{"compound": "amorphous InGaZnO₄ (a-InGaZnO₄)", "system": "O vacancy (charge +1; the missing O was bonded to 2 Ga and 1 Zn; nearest metals Ga at 1.7 Å, Ga at 1.8 Å, Zn at 2.0 Å, In at 3.7 Å and Zn at 3.8 Å)", "method": "r²SCAN", "remark": "not checked against measurements; a learned potential made the glass; this form is never the stable one in HSE06", "RMS field spread σ_B of the whole In, Ga and H EPR hyperfine pattern about its center of gravity [mT]": 60.6, "square root of the second central moment of the full EPR spectrum due to In, Ga and H hyperfine interactions without the nucleus contributing most [mT]": 42.3, "spin participation ratio (as a fraction of a cell of about 170 atoms)": 0.052}
{"compound": "amorphous In-Ga-Zn oxide (In:Ga:Zn = 5:1:6)", "system": "O vacancy holding one H (charge 0; as H on metal; the missing O was bonded to 3 In and 1 Zn; nearest metals Zn at 1.9 Å, In at 2.5 Å, Zn at 2.6 Å, In at 2.6 Å and In at 2.8 Å)", "method": "HSE06 on r2SCAN geometries", "remark": "not checked against measurements; a learned potential made the glass; the structure isn't a minimum in HSE06; it may ionize in a larger cell; this form is never the stable one in HSE06", "RMS field spread σ_B of the whole In, Ga and H EPR hyperfine pattern about its center of gravity [mT]": 351.9, "square root of the second central moment of the full EPR spectrum due to In, Ga and H hyperfine interactions without the nucleus contributing most [mT]": 37.6, "spin participation ratio (as a fraction of a cell of about 160 atoms)": 0.065}
{"compound": "amorphous In-Ga-Zn oxide (In:Ga:Zn = 1:2:1)", "system": "interstitial H (charge 0; as H on metal; nearest metals Zn at 1.7 Å, Zn at 2.6 Å, Ga at 2.9 Å, Ga at 3.2 Å and Zn at 3.3 Å)", "method": "HSE06 on r2SCAN geometries", "remark": "not checked against measurements; a learned potential made the glass; the structure isn't a minimum in HSE06; this form is never the stable one in HSE06", "RMS field spread σ_B of the whole In, Ga and H EPR hyperfine pattern about its center of gravity [mT]": 18.0, "square root of the second central moment of the full EPR spectrum due to In, Ga and H hyperfine interactions without the nucleus contributing most [mT]": 2.0, "spin participation ratio (as a fraction of a cell of about 170 atoms)": 0.023}
{"compound": "amorphous Ga₂O₃ (a-Ga₂O₃)", "system": "O vacancy (charge +1; the missing O was bonded to 3 Ga; nearest metals Ga at 1.9 Å, Ga at 2.0 Å, Ga at 2.2 Å, Ga at 3.1 Å and Ga at 3.3 Å)", "method": "HSE06 on r2SCAN geometries", "remark": "not checked against measurements; a learned potential made the glass; this form is never the stable one in HSE06", "RMS field spread σ_B of the whole In, Ga and H EPR hyperfine pattern about its center of gravity [mT]": 109.5, "square root of the second central moment of the full EPR spectrum due to In, Ga and H hyperfine interactions without the nucleus contributing most [mT]": 6.7, "spin participation ratio (as a fraction of a cell of about 180 atoms)": 0.025}
{"compound": "amorphous In-Zn-O with In:Zn = 1:5", "system": "O vacancy (charge +1; the missing O was bonded to 3 In; nearest metals In at 2.0 Å, In at 2.0 Å, In at 2.2 Å, Zn at 3.2 Å and Zn at 3.2 Å)", "method": "LAK on r2SCAN geometries", "remark": "not checked against measurements; a learned potential made the glass; it may ionize in a larger cell; this form is never the stable one in HSE06", "RMS field spread σ_B of the whole In, Ga and H EPR hyperfine pattern about its center of gravity [mT]": 237.9, "square root of the second central moment of the full EPR spectrum due to In, Ga and H hyperfine interactions without the nucleus contributing most [mT]": 40.8, "spin participation ratio (as a fraction of a cell of about 150 atoms)": 0.079}
{"compound": "amorphous Ga-Zn-O with Ga:Zn = 2:1", "system": "O vacancy (charge +1; the missing O was bonded to 2 Ga and 2 Zn; nearest metals Ga at 1.8 Å, Ga at 2.0 Å, Zn at 2.5 Å, Zn at 2.5 Å and Zn at 2.8 Å)", "method": "HSE06 on r2SCAN geometries", "remark": "not checked against measurements; a learned potential made the glass; this form is never the stable one in HSE06", "RMS field spread σ_B of the whole In, Ga and H EPR hyperfine pattern about its center of gravity [mT]": 55.4, "square root of the second central moment of the full EPR spectrum due to In, Ga and H hyperfine interactions without the nucleus contributing most [mT]": 31.5, "spin participation ratio (as a fraction of a cell of about 170 atoms)": 0.051}
{"compound": "amorphous Ga-Zn oxide (Ga:Zn = 1:1)", "system": "interstitial H (charge 0; as H on metal; nearest metals Zn at 1.7 Å, Zn at 2.4 Å, Ga at 2.6 Å, Zn at 2.9 Å and Ga at 3.0 Å)", "method": "r²SCAN", "remark": "not checked against measurements; a learned potential made the glass; this form is never the stable one in HSE06", "RMS field spread σ_B of the whole In, Ga and H EPR hyperfine pattern about its center of gravity [mT]": 16.3, "square root of the second central moment of the full EPR spectrum due to In, Ga and H hyperfine interactions without the nucleus contributing most [mT]": 1.2, "spin participation ratio (as a fraction of a cell of about 160 atoms)": 0.037}
{"compound": "amorphous 1:3:2 indium-gallium-zinc oxide", "system": "interstitial H (charge 0; as H on metal; nearest metals Zn at 1.9 Å, In at 2.2 Å, Ga at 2.2 Å, Ga at 3.1 Å and Ga at 3.3 Å)", "method": "HSE06 on r2SCAN geometries", "remark": "not checked against measurements; a learned potential made the glass; the structure isn't a minimum in HSE06; this form is never the stable one in HSE06", "RMS field spread σ_B of the whole In, Ga and H EPR hyperfine pattern about its center of gravity [mT]": 30.7, "square root of the second central moment of the full EPR spectrum due to In, Ga and H hyperfine interactions without the nucleus contributing most [mT]": 19.6, "spin participation ratio (as a fraction of a cell of about 170 atoms)": 0.027}
{"compound": "amorphous In-Ga-Zn oxide (In:Ga:Zn = 1:1:2)", "system": "O vacancy holding one H (charge 0; as H on metal; the missing O was bonded to 2 In and 2 Zn; nearest metals In at 1.9 Å, Zn at 2.0 Å, Zn at 2.2 Å, In at 2.7 Å and Zn at 3.5 Å)", "method": "HSE06 on r2SCAN geometries", "remark": "not checked against measurements; a learned potential made the glass; this form is never the stable one in HSE06", "RMS field spread σ_B of the whole In, Ga and H EPR hyperfine pattern about its center of gravity [mT]": 618.4, "square root of the second central moment of the full EPR spectrum due to In, Ga and H hyperfine interactions without the nucleus contributing most [mT]": 24.3, "spin participation ratio (as a fraction of a cell of about 160 atoms)": 0.025}
{"compound": "amorphous In-Ga-Zn oxide (In:Ga:Zn = 2:3:1)", "system": "O vacancy holding one H (charge 0; as H on metal; the missing O was bonded to 1 In and 2 Ga; nearest metals Ga at 1.9 Å, In at 1.9 Å, Ga at 2.1 Å, Ga at 3.1 Å and Ga at 3.6 Å)", "method": "r²SCAN", "remark": "not checked against measurements; a learned potential made the glass; this form is never the stable one in HSE06", "RMS field spread σ_B of the whole In, Ga and H EPR hyperfine pattern about its center of gravity [mT]": 157.8, "square root of the second central moment of the full EPR spectrum due to In, Ga and H hyperfine interactions without the nucleus contributing most [mT]": 75.6, "spin participation ratio (as a fraction of a cell of about 170 atoms)": 0.049}